First-principles data

With MACE-MPA-0 (machine-learned potential), we obtain for Sr2PtCu [R3m] an elastic constant C44 of 6.86 GPa, a Poisson's ratio (Hill average) of 0.284, a longitudinal speed of sound in a polycrystal of 2.569 km/s, a transverse speed of sound in a polycrystal of 1.411 km/s and an elastic Debye temperature of 146.8 K.